| formula | symmetry | case | theory | remark | result |
|---|---|---|---|---|---|
| Zr2CuS4 | I41/amd | neutral Cu vacancy, 28-atom cell | v2-sregTM | - | density of states within about 0.4 eV of the Fermi level 0.364 states/eV per atom |
| hexagonal Pt<sub>3</sub>In<sub>2</sub> | P6<sub>3</sub>/mmc, hexagonal | - | r2SCAN+SOC | doubtful | density of states within about 0.4 eV of the Fermi level 0.242 states/eV per atom |
| orthorhombic Pt<sub>6</sub>Cu<sub>5</sub>As | Immm, orthorhombic | neutral Pt monovacancy (next to 1 As, 7 Cu and 4 Pt), supercell size: 36 atoms | r2SCAN | - | density of states within about 0.4 eV of the Fermi level 0.446 states/eV per atom |
| Pd2AuTe6 | P-31m | neutral hydrogen interstitial defect (H_i), supercell of 27 atoms | LDA | doubtful: the cells may differ in a second way, such as a distortion that only some of them made, so their differences needn't come from the stated change | density of states within about 0.4 eV of the Fermi level 0.491 states/eV per atom |
| α-tungsten diphosphide | - | neutral C in an interstitial position, supercell size: 36 atoms | r2SCAN | - | density of states within about 0.4 eV of the Fermi level 0.272 states/eV per atom |
| TaSn3S8 | P-3m1 | neutral S vacancy (site 1 of 4), 36-atom cell | rVV10 | - | density of states within about 0.4 eV of the Fermi level 0.217 states/eV per atom |
| tetragonal Cr<sub>8</sub>N | P4<sub>2</sub>/mnm, tetragonal | - | r2SCAN+rVV10 | doubtful: the cells may be in different spin or electronic states, so their differences needn't come from the stated change | density of states within about 0.4 eV of the Fermi level 0.877 states/eV per atom |
| tetragonal Ti<sub>2</sub>RuZn | P4/mmm, tetragonal | neutral H in an interstitial position, supercell size: 32 atoms | HSE06 | - | density of states within about 0.4 eV of the Fermi level 0.307 states/eV per atom |
| monoclinic La<sub>2</sub>Pd<sub>3</sub>Ge<sub>5</sub> | C2/c, monoclinic | neutral native Ge interstitial, supercell size: 40 atoms | HSE06 | - | density of states within about 0.4 eV of the Fermi level 0.275 states/eV per atom |
| orthorhombic FePd<sub>2</sub>Ni<sub>5</sub> | Pbam, orthorhombic | - | HSE06 | doubtful: the cell isn't fully relaxed | density of states within about 0.4 eV of the Fermi level 0.326 states/eV per atom; spin polarisation near the Fermi level -44.79 %; largest spin moment on one atom 3.620 μB |
| trigonal Sr<sub>3</sub>TaAl<sub>2</sub>O<sub>9</sub> | P-3m1, trigonal | - | r2SCAN+rVV10 | - | density of states within about 0.4 eV of the Fermi level 0.340 states/eV per atom |
| tetragonal Hf<sub>3</sub>TaRu<sub>2</sub> | P4/mmm, tetragonal | neutral Hf monovacancy (8-fold site), supercell size: 24 atoms | vdW-DF2 | - | density of states within about 0.4 eV of the Fermi level 0.759 states/eV per atom |
| monoclinic Pd<sub>6</sub>SnBi<sub>2</sub> | Cm, monoclinic | - | r2SCAN+SOC | - | density of states within about 0.4 eV of the Fermi level 0.364 states/eV per atom |
| orthorhombic MgAgPdZn | Pmmm, orthorhombic | - | SG4 | - | density of states within about 0.4 eV of the Fermi level 0.350 states/eV per atom |
| Ti2Ir | I4/mmm | neutral Ir-on-Ti antisite, 27-atom cell | LDA | - | density of states within about 0.4 eV of the Fermi level 0.673 states/eV per atom |
| rhombohedral Ti<sub>2</sub>AlC | R3m, rhombohedral | - | LDA | - | density of states within about 0.4 eV of the Fermi level 0.450 states/eV per atom |
| rhombohedral CaRuGa<sub>2</sub> | R-3m, rhombohedral | - | HSE06 | - | density of states within about 0.4 eV of the Fermi level 0.393 states/eV per atom |
| rhombohedral SrCa<sub>2</sub>MgAu<sub>4</sub> | R-3m, rhombohedral | Ag substituting for Mg, substituted fraction x = 1/4 | AM05 | - | density of states within about 0.4 eV of the Fermi level 0.481 states/eV per atom |
| L12 titanium trialuminide | Pm-3m, cubic | Co substituting for Ti, substituted fraction x = 1/8 | r2SCAN+rVV10 | - | density of states within about 0.4 eV of the Fermi level 0.455 states/eV per atom |
| SrCuBi | P4/nmm | La substituting for Sr, 1 in 8 | WC | - | density of states within about 0.4 eV of the Fermi level 0.219 states/eV per atom |
| tetragonal La<sub>2</sub>AgCu<sub>3</sub>Al<sub>4</sub> | P-4m2, tetragonal | neutral Cu antisite on the Al site (site 3 of 3), supercell size: 30 atoms | r2SCAN | - | density of states within about 0.4 eV of the Fermi level 0.584 states/eV per atom |
| hexagonal TaMo<sub>3</sub>S<sub>6</sub>Se<sub>2</sub> | P-6m2, hexagonal | As substituting for S (site 3 of 3), substituted fraction x = 1/18 | HSE03 | - | density of states within about 0.4 eV of the Fermi level 0.257 states/eV per atom |
| monoclinic Fe<sub>3</sub>Al<sub>4</sub> | C2/m, monoclinic | - | HISS | - | density of states within about 0.4 eV of the Fermi level 0.189 states/eV per atom; spin polarisation near the Fermi level -10.84 %; largest spin moment on one atom 2.760 μB |
| purple plague (AuAl<sub>2</sub>) | Fm-3m, cubic | - | vdW-DF3-opt1 | doubtful | density of states within about 0.4 eV of the Fermi level 0.339 states/eV per atom |